Computed values

formula	method	ΔE‡_ins [kJ/mol]
CF$_{2}$ insertion into H$_{3}$Si-NH$_{2}$	CCSD(T) (PySCF, basis: cc-pV(T+d)Z)	19.61